DFT results

Pt₂MnTa(100) slab (I4/mmm), 7.7 Å film; HSE03; density of states N(E) averaged over approximately EF ± 0.2 eV 0.534 states/eV per atom; near-EF spin polarization 5.08 %; largest atomic spin magnetic moment 4.592 μB
Cs2Rb2HgBi2 (R-3m); GGA-PBEsol (remark: doubtful); εs 9.1
Ni₂BaGe (P6₃/mmc); GGA-PBEsol; average volume per atom 19.9 Å3/atom
YB (R-3m), neutral Y self-interstitial (Yᵢ), 28-atom cell; SG4; density of states N(E) averaged over approximately EF ± 0.4 eV 0.633 states/eV per atom
HgCd₂SSe₂ (P3m1); PET-OMat-S (machine-learned potential); G_VRH 15.33 GPa; E_Hill 41.35 GPa; elastic tensor component C11 70.61 GPa; elastic tensor component C12 34.49 GPa; elastic tensor component C13 30.86 GPa; elastic tensor component C33 75.68 GPa
Ga₂CuPd₃ (P4/mmm), Cu-site Au (Au_{Cu}), 1 in 4; r²SCAN; substitution energy E_sub 0.21 eV
FeSbTe(001) slab (P2₁/c), 5.9 Å film; PBEsol+SOC; largest atomic spin magnetic moment 1.985 μB; maximum on-site orbital magnetic moment (absolute value) 0.087 μB
Au2PdSn (I-4m2), (100) surface, 6.1 Å film; r2SCAN+SOC (remark: doubtful); density of states N(E) averaged over approximately EF ± 0.2 eV 0.408 states/eV per atom